Q: What does DFT-r2SCAN give for a freestanding NW (wire axis ∥ [100], D = 0.56 nm) of NiAl (nickel monoaluminide) (Pm3̄m, No. 221) (6-atom Al₃Ni₃ repeat unit) (remark: this method missed its lab check on elements' work functions; magnetic here, unlike the bulk, perhaps spuriously)?
A: The work function is 4.36 eV.